First-principles data

We ran LAK on r²SCAN geometries on an O atom (bonded to 3 Ga; 3.29 Å from the defect) at an O vacancy holding one H (charge -1; as H on metal; the missing O was bonded to 2 In and 1 Zn; nearest metals Zn at 1.4 Å, Ga at 1.5 Å, In at 2.4 Å, Zn at 2.9 Å and Zn at 3.5 Å) in amorphous InGaZnO4 quenched at 3 K/ps (remark: such values missed their lab check; a learned potential made the glass; metals trap two of the electrons, and in HSE06 such forms are almost never as stable as charge +1) and found that its ¹⁷O quadrupole coupling C_Q (eQV_zz/h) is 4.66 MHz. When an O atom (bonded to 1 In and 2 Ga; 3.13 Å from the defect) at interstitial H (charge -1; as a hydroxyl; nearest metals Ga at 2.6 Å, In at 2.6 Å, In at 2.6 Å, In at 2.7 Å and In at 3.2 Å) in amorphous In-Ga oxide (In:Ga = 1:1) is calculated with LAK on r²SCAN geometries (remark: such values missed their lab check; a learned potential made the glass; it may ionize in a larger cell; metals trap two of the electrons, and in HSE06 such forms are almost never as stable as charge +1; the sign means little, as η is near 1), the ¹⁷O quadrupole coupling C_Q (eQV_zz/h) is 3.80 MHz. When an O atom (bonded to 2 In and 1 Zn at 1.99 to 2.12 Å) in non-crystalline In-Zn oxide of metal composition In:Zn = 1:1 (undefected host, quenched structure no. 1) is calculated with r²SCAN with semicore states (remark: such values missed their lab check; a learned potential made the glass; the sign means little, as η is near 1), the ¹⁷O quadrupole coupling C_Q (eQV_zz/h) is -3.43 MHz. We ran LAK on r²SCAN geometries on an O atom (bonded to 1 Ga and 3 Zn; 3.33 Å from the defect) at an O vacancy holding two H (charge +2; as one H on metal and a hydroxyl; the missing O was bonded to 2 Ga and 1 Zn; nearest metals Ga at 1.8 Å, Ga at 1.9 Å, Zn at 2.1 Å, Ga at 2.5 Å and Ga at 3.7 Å) in a-In–Ga–Zn–O with cation ratio In:Ga:Zn = 2:1:1 (remark: such values missed their lab check; a learned potential made the glass) and found that its ¹⁷O quadrupole coupling C_Q (eQV_zz/h) is 2.47 MHz. When an O atom (bonded to 3 Ga; 3.60 Å from the defect) at an O vacancy (charge 0; the missing O was bonded to 3 Ga; nearest metals Ga at 1.3 Å, Ga at 1.8 Å, Ga at 1.9 Å, Ga at 3.2 Å and Ga at 3.4 Å) in amorphous-phase Ga2O3 is calculated with LAK on r²SCAN geometries (remark: such values missed their lab check; a learned potential made the glass; includes a lasting rearrangement of the glass), the ¹⁷O quadrupole coupling C_Q (eQV_zz/h) is 5.50 MHz. We ran LAK on r²SCAN geometries on an O atom (bonded to 2 Ga and 1 Zn at 1.80 to 1.97 Å) in amorphous In-Ga-Zn oxide (In:Ga:Zn = 1:4:1) (defect-free, quenched sample 2) (remark: such values missed their lab check; a learned potential made the glass) and found that its ¹⁷O quadrupole coupling C_Q (eQV_zz/h) is 4.90 MHz. When an O atom (bonded to 1 In, 1 Ga and 1 Zn at 1.83 to 2.13 Å) (the lower in coupling of 2 such) in a-In–Ga–Zn–O with cation ratio In:Ga:Zn = 2:2:1 (undefected host, quenched structure no. 1) is calculated with LAK on r²SCAN geometries (remark: such values missed their lab check; a learned potential made the glass), the ¹⁷O quadrupole coupling C_Q (eQV_zz/h) is 4.95 MHz. We ran HSE06 on r²SCAN geometries on an O atom (bonded to 2 In and 1 Ga; 3.45 Å from the defect) at an O vacancy holding two H (charge +2; as one H on metal and a hydroxyl; the missing O was bonded to 2 In, 1 Ga and 1 Zn; nearest metals Zn at 2.0 Å, Ga at 2.1 Å, In at 2.5 Å, In at 2.9 Å and Ga at 3.2 Å) in a-In–Ga–Zn–O with cation ratio In:Ga:Zn = 1:2:1 (remark: such values missed their lab check; a learned potential made the glass) and found that its ¹⁷O quadrupole coupling C_Q (eQV_zz/h) is 5.15 MHz. When an O atom (bonded to 3 Ga at 1.83 to 1.97 Å) in non-crystalline Ga-Zn oxide of metal composition Ga:Zn = 5:1 (undefected host, quenched structure no. 2) is calculated with r²SCAN with semicore states (remark: such values missed their lab check; a learned potential made the glass), the ¹⁷O quadrupole coupling C_Q (eQV_zz/h) is 4.98 MHz. We ran r²SCAN on an O atom (bonded to 2 In and 1 Ga; to 2 In and 2 Ga without the defect; 2.95 Å from the defect) at an O vacancy (charge +2; the missing O was bonded to 2 In and 1 Ga; nearest metals In at 2.0 Å, In at 2.4 Å, Ga at 2.6 Å, Ga at 3.0 Å and Ga at 3.4 Å) in a-In–Ga–Zn–O with cation ratio In:Ga:Zn = 3:2:1 (remark: such values missed their lab check; a learned potential made the glass) and found that its ¹⁷O quadrupole coupling C_Q (eQV_zz/h) is 4.20 MHz and its EFG asymmetry parameter η is 0.60. We ran LAK on r²SCAN geometries on an O atom (bonded to 1 In, 1 Ga and 2 Zn; 3.74 Å from the defect) at an O vacancy holding one H (charge +1; as H on metal; the missing O was bonded to 1 In, 2 Ga and 1 Zn; nearest metals Ga at 1.8 Å, Zn at 1.9 Å, In at 2.6 Å, Ga at 2.9 Å and Ga at 3.3 Å) in a-In–Ga–Zn–O with cation ratio In:Ga:Zn = 1:3:6 (remark: such values missed their lab check; a learned potential made the glass; includes a lasting rearrangement of the glass) and found that its ¹⁷O quadrupole coupling C_Q (eQV_zz/h) is 3.24 MHz. When an O atom (bonded to 4 In; 3.05 Å from the defect) at interstitial H (charge -1; as a hydroxyl; nearest metals In at 2.6 Å, In at 2.8 Å, In at 2.8 Å, In at 2.9 Å and Ga at 3.0 Å) in non-crystalline In-Ga oxide of metal composition In:Ga = 3:1 is calculated with r²SCAN (remark: such values missed their lab check; a learned potential made the glass; the structure isn't a minimum in HSE06; it may ionize in a larger cell; metals trap two of the electrons, and in HSE06 such forms are almost never as stable as charge +1; includes a lasting rearrangement of the glass), the ¹⁷O quadrupole coupling C_Q (eQV_zz/h) is 3.05 MHz and the EFG asymmetry parameter η is 0.77. When an O atom (bonded to 3 In and 1 Zn; 3.00 Å from the defect) at interstitial H (charge -1; as a hydroxyl; nearest metals Ga at 2.3 Å, In at 2.4 Å, In at 2.6 Å, Zn at 2.7 Å and In at 2.7 Å) in a-In–Ga–Zn–O with cation ratio In:Ga:Zn = 4:1:1 is calculated with LAK on r²SCAN geometries (remark: such values missed their lab check; a learned potential made the glass; metals trap two of the electrons, and in HSE06 such forms are almost never as stable as charge +1), the ¹⁷O quadrupole coupling C_Q (eQV_zz/h) is 2.39 MHz. We ran HSE06 on r²SCAN geometries on an O atom (bonded to 4 In; 3.39 Å from the defect) at interstitial H (charge +1; as a hydroxyl; nearest metals In at 2.7 Å, In at 2.8 Å, In at 3.1 Å, In at 3.2 Å and In at 3.2 Å) in amorphous In2O3 (remark: such values missed their lab check; a learned potential made the glass; includes a lasting rearrangement of the glass) and found that its ¹⁷O quadrupole coupling C_Q (eQV_zz/h) is 2.98 MHz. We ran HSE06 on r²SCAN geometries on an O atom (bonded to 3 In; 2.78 Å from the defect) at an O vacancy holding one H (charge +1; as H on metal; the missing O was bonded to 4 In; nearest metals In at 2.0 Å, In at 2.2 Å, In at 2.8 Å, In at 3.0 Å and In at 3.6 Å) in non-crystalline In-Zn oxide of metal composition In:Zn = 5:1 (remark: such values missed their lab check; a learned potential made the glass; the sign means little, as η is near 1) and found that its ¹⁷O quadrupole coupling C_Q (eQV_zz/h) is 4.98 MHz. We ran r²SCAN on an O atom (bonded to 2 In and 1 Ga; 2.70 Å from the defect) at an O vacancy holding two H (charge +2; as one H on metal and a hydroxyl; the missing O was bonded to 1 In and 2 Ga; nearest metals Ga at 1.8 Å, In at 2.1 Å, Ga at 2.2 Å, In at 3.3 Å and Ga at 3.6 Å) in non-crystalline In-Ga oxide of metal composition In:Ga = 1:2 (remark: such values missed their lab check; a learned potential made the glass; the structure isn't a minimum in HSE06) and found that its ¹⁷O quadrupole coupling C_Q (eQV_zz/h) is 4.81 MHz and its EFG asymmetry parameter η is 0.35.